Formula & Symmetry & System & Functional & Remark & Result \\
\hline
MgO & - & Li_Mg–Na_Mg pair, charge 0, spin 1, about C2v symmetry, nucleus: O with 6 Mg at 2.10 to 2.17 Å, 2.73 Å from the atom with the most spin, mean of 2 alike & HSE & HSE06, which gave the structure, may spread the hole too far & ¹⁷O HFC principal value Aii (lowest in magnitude) 3.50 MHz; ¹⁷O A-tensor eigenvalue of intermediate magnitude 3.52 MHz; oxygen-17 hyperfine interaction tensor eigenvalue farthest from zero -28.9 MHz; core-polarization contribution to the ¹⁷O isotropic hyperfine coupling constant 9.12 MHz \\
trigonal Ta2C & P-3m1, no. 164 & F_i defect, preferred site, F with 4 Ta nearest neighbors, HF as F source and H2 as by-product & RPBE on rescaled r²SCAN geometries & not checked against measurements & energy of solution ΔE_sol (ZPE not included) 2.39 eV; energy of solution corrected for zero-point vibrations using r2SCAN frequencies 2.38 eV \\
Ge dangling bond bonded to two Si atoms and one Ge atom near the interface between SiO2 and fully relaxed Si0.5Ge0.5(001) & - & 1.4 Å into the Si0.5Ge0.5 from interface 1, total charge 0, reaction: Ge• + H2O → Ge-OH + H & RPBE + transition-state theory with a kT/h prefactor & one path at one site in one model; the released atom ends up bonded, not free; more than one step, with one saddle converged; not checked against measurements & log10 of the forward rate constant (s⁻¹) from the ZPE-corrected barrier at 125 °C -2.7; log10 of the forward rate constant (s⁻¹) from the ZPE-corrected barrier at 400 °C 3.9; decadic logarithm of the ZPVE-corrected rate constant of the reverse reaction in s⁻¹ at 125 °C 6.0; decadic logarithm of the ZPVE-corrected rate constant of the reverse reaction in s⁻¹ at 400 °C 9.1 \\
bilayer of α-In2Se3-type Al2Te3 (fourfold side down) with its upper layer shifted 1/6 of the cell's long diagonal from AbBcA AcCbA stacking & - & sites lettered from the bottom, anions in capitals, AbBcA BaAcB is at 1/3 & r²SCAN+rVV10 & not checked against measurements; rough, as the gap is nearly or fully closed & stacking energy relative to AbBcA BaAcB 48.84 meV per unit cell; interlayer gap Δz between the interfacial atomic planes 3.905 Å; potential step (top vacuum minus bottom vacuum) -2511.9 mV \\
cubic ZnS & - & Mn_Zn defect, dopant-favourable growth limit, (Δμ_Mn, Δμ_Zn) = (-2.27, -1.85) eV with respect to the elements & r²SCAN with HSE06 band edges & not checked against measurements & formation energy in the 0 charge state with the Fermi level at the valence band maximum 0.14 eV; formation energy in the -1 charge state with the Fermi level at the valence band maximum 4.20 eV; defect formation energy with EF halfway between the VBM and CBM 0.14 eV \\
α-quartz SiO2(0001) with 9.7 geminal silanols per nm² after substituting F for 9.7 OH per nm² & - & one impact of a neutral 25 eV Ar atom, normal-incidence trajectory, lateral offset 1.19 Å from F (1.3 Å above top) and 1.39 Å from Si (at top), T = 0 K, depths from the top host atom (positive into the slab) & r²SCAN molecular dynamics & one trajectory, not a mean & increase in potential energy at t = 34.1 fs 4.25 eV; increase in potential energy at t = 42.3 fs 10.44 eV; increase in potential energy at t = 97.7 fs 14.79 eV; increase in potential energy at t = 161.6 fs 10.79 eV; increase in potential energy at t = 211.7 fs 9.77 eV; increase in potential energy at t = 241.1 fs 8.85 eV \\
m-HfO2 & - & S_O–Cu_i pair, charge 0, spin 1/2, on the O site with 3 Hf at a mean 2.08 Å, about C1 symmetry, nucleus: Cu with 2 O at 1.98 to 2.31 Å, 1 S at 2.20 Å and 4 Hf at 2.65 to 2.84 Å, part of the defect and with the most spin & DD-PBE0 on HSE06 geometries & not checked against measurements; this charge is never the stable one & e²Qq/h for ⁶³Cu -42.2 MHz \\
bilayer of GaSe-type Ga2SeTe (Te-Ga-Ga-Se from the bottom) on GaSe-type Ga2SeTe (Se-Ga-Ga-Te from the bottom) midway between AbbA BaaB and AbbA CbbC stacking & - & stacking listed bottom to top, anions in uppercase & DFT-LDA & not checked against measurements & E_rel vs. AbbA BaaB stacking 25.32 meV per unit cell; interlayer gap Δz between the interfacial atomic planes 3.517 Å \\
amorphous Ga-Zn-O with Ga:Zn = 1:5 & - & Zn atom (bonded to 4 O; 2.96 Å from the defect) at an O vacancy holding two H (charge +2; as one H on metal and a hydroxyl; the missing O was bonded to 4 Zn; nearest metals Zn at 1.9 Å, Zn at 1.9 Å, Zn at 2.3 Å, Zn at 2.9 Å and Zn at 3.1 Å) & r²SCAN & not checked against measurements; a learned potential made the glass; without the cell's charged background, about 0.2 eV higher per unit of positive charge; with the core hole its sign may differ & initial-state contribution to the Zn 1s binding energy shift from the average over Zn atoms in the defect-free film 0.19 eV; Zn 1s binding energy shift without final-state effects, relative to the same atom in the absence of the defect 0.04 eV \\
isolated Nb adatom on Re(0001) at an A step (square microfacet) & - & - & RPBE & the same calculation in r2SCAN+rVV10 missed its lab check on barriers & Ea for hopping on the upper terrace 0.308 eV; Ed for hopping along the lower side of the step edge 0.488 eV; activation energy for hopping down over the step edge, starting at the upper edge 0.825 eV; Ehrlich–Schwöbel barrier via hopping (saddle-point energy at the step minus that on the terrace) 0.760 eV; step-descent barrier by exchange, from the upper step edge 0.627 eV; EES (exchange), descent saddle relative to terrace saddle 0.562 eV \\
amorphous-phase InGaZnO4 & - & O atom (bonded to 1 In, 1 Ga and 1 Zn; 3.18 Å from the defect) at an O vacancy holding one H (charge -1; as H on metal; the missing O was bonded to 1 In, 2 Ga and 1 Zn; nearest metals Zn at 1.9 Å, Ga at 1.9 Å, In at 2.5 Å, Ga at 2.9 Å and Ga at 3.1 Å) & r²SCAN & not checked against measurements; a learned potential made the glass; it may ionize in a larger cell; metals trap two of the electrons, and in HSE06 such forms are almost never as stable as charge +1; includes a lasting rearrangement of the glass; without the cell's charged background, about 0.2 eV higher per unit of positive charge; with the core hole its sign may differ & initial-state contribution to the O 1s binding energy shift from the average over O atoms in the defect-free film -0.10 eV; O 1s binding energy shift without final-state effects, relative to the same atom in the absence of the defect 0.10 eV \\
InAlP2 & P-4m2 & Pt on In's site & HSE & spin-orbit coupling matters here, and is left out; less sure for a partly filled d or f shell & trap level Et − Ev (+1/0) 0.46 eV; trap depth Ec − Et (+1/0) 1.80 eV; trap level Et − Ev (0/−1) 1.06 eV; trap depth Ec − Et (0/−1) 1.21 eV; trap level Et − Ev (−1/−2) 1.66 eV; trap depth Ec − Et (−1/−2) 0.61 eV \\
GaN(10-10) with all Ga on-top sites singly occupied by NH2 and all N on-top sites by H & - & band of the N-H stretch of weakly hydrogen-bonded NH bonded to three Ga (one mode per cell) at the reacting site before the step N-H* + SiMe3(NMe2) → N-SiMe3* + HNMe2, lateral cell size 1.0 nm² & GGA-PBEsol & not checked against measurements & infrared intensity per cell for polarization perpendicular to the surface 13 km/mol \\
hydrogenated amorphous silicon carbide (a-SiC:H, 42 at.% H, Si40C44H60 cell) & - & reaction Si-H + CH3OH → Si-OCH3 + H2 of one molecule with one Si-H bond, attack at Si bearing 1 H and 3 C, leaving H attached to 1 Si, one 1.49 Å bond chosen as representative & transition-state theory on r²SCAN+rVV10 & not checked against measurements; the glass is a bond-switching model; may be several orders of magnitude too high; no tunnelling or back reaction & log₁₀ of the elementary-step rate constant in s⁻¹ once the molecule has reached the bond, at 25 °C -17.6; log10(r/s⁻¹) for the per-bond rate r at 25 °C and an equilibrium gas pressure of 1 bar -37.6 \\
SiGe (F-43m) with Zn on 1.56% of the Si sites (3.7×10²⁰ cm⁻³) & - & ordered alloy, periodic array of neutral dopants, at the undoped r2SCAN lattice, no spin-orbit coupling & LAK on r²SCAN geometries & not checked against measurements & ΔE on doping of the lowest split VBM level -0.322 eV; spectral weight (SW) of the lowest of the levels split from the top of the valence band 27 %; doping-induced shift of the second-lowest VBM-derived level 0.219 eV; share of the valence-band-edge spectral weight in the second-lowest split level 71 % \\
cubic BN & - & S_N–S_N pair, most stable geometry for each charge state & HSE & the pair may not be bound; not checked against measurements & lowest principal value of the force dipole tensor at defect charge q = +2, Fermi level at the top of the valence band (positive when it dilates the crystal) 45.4 eV; middle principal elastic dipole moment at charge +2, Fermi level at VBM (sign convention: positive expands the crystal) 47.5 eV; highest principal component of the elastic dipole tensor, P_max (charge state +2, Fermi level at the valence band maximum, positive for expansion of the host) 48.4 eV \\
amorphous In-Zn-O with In:Zn = 1:2 & - & O atom (bonded to 1 In and 3 Zn; 2.53 Å from the defect) at interstitial H (charge -1; as H on metal; nearest metals Zn at 1.6 Å, Zn at 1.8 Å, Zn at 2.5 Å, In at 2.9 Å and Zn at 3.3 Å) & LAK on r²SCAN geometries & such values missed their lab check; a learned potential made the glass; usually not the lowest form at this charge & electric quadrupole coupling constant C_Q of the O-17 nucleus -1.74 MHz \\
Co(iPr-amd)2 adsorbed on Co/Si-terminated CoSi(100) precovered with 20.5 Co per nm² & - & 1.56 nm² cell, iPr-amd: N,N'-diisopropylacetamidinate & RPBE//rev-vdW-DF2 & the same calculation in rev-vdW-DF2 missed its lab check on clean surfaces; may include the slab's own magnetism; may be bound too weakly, as this method favours another spin & ΔE_ads (negative for stable adsorption) -0.49 eV \\
reaction Rh(MeCp)(chd)(g) + 12 HCOOH(g) → Rh(s) + 24 CO(g) + 39/2 H2(g) & - & chd: 1,3-cyclohexadiene & CCSD(T) with measured sublimation enthalpies & - & ΔH_rxn(298 K) 16.90 eV \\
cubic GaSb & F-43m, no. 216 & Ga-site B in the core of the 30° Ga-core Shockley partial, Burgers vector 1/6⟨112⟩, line along ⟨110⟩, glide plane (111), core structure: glide set, with its core atoms paired along the line, one defect per 17.3 Å of line & HSE06 on r²SCAN geometries & not checked against measurements; an electronic state is unsure & stable q (core site, EF − EV = Eg/2) 0.00 e; lowest-formation-energy charge state in the bulk crystal, EF at midgap 0.00 e \\
α-Ga2O3 (R-3c) with Ge on 3.12% of the Ga sites (1.3×10²¹ cm⁻³) & - & periodic array of neutral dopants, at the undoped r2SCAN lattice, no spin-orbit coupling & r²SCAN & the same calculation in HSE06 missed its lab check & computed change in Eg with doping (host-like valence edge to host-like conduction edge) -0.101 eV \\
HfSiO4 & I41/amd & Ti on Hf's site next to a vacancy of O, charge -1, spin 1/2, about Cs symmetry, nucleus: O with 1 Si at 1.64 Å, 1 Hf at 2.09 Å and 1 Ti at 2.21 Å, 2.21 Å from the atom with the most spin & DD-PBE0 on HSE06 geometries & the sign means little, as η is near 1 & CQ(¹⁷O) -3.35 MHz \\
zinc-blende GaAs & F-43m & S on As's site next to a vacancy of Ga, charge 0, C3v symmetry & PBEsol at r²SCAN's lattice & the ground state's spin is unsure; another spin is lower in r2SCAN & ⟨d(S–Ga)⟩ (defect S, 3 neighbors, 64-site cell, 1 k-point) 2.377 Å \\
hydroxylated monoclinic ZrO2(-111), with 4.5 bridging OH per nm² & - & band of the Zr-O stretch of O bonded to Hf and Zr (mixed with the antisymmetric Zr-O stretch of O bonded to Hf and three Zr; one mode per cell) at the reacting site after the step O-HfCl3* + H2O → O-HfCl2(OH)* + HCl (earlier: HfCl4 binds at O-H and loses Cl as HCl), 1.3 nm² cell & GGA-PBEsol & not checked against measurements; the product may have lower forms; less sure, as it couples to atoms that were held; rough, from few k-points & absolute IR intensity A per cell (E ∥ surface, both directions summed) 310 km/mol \\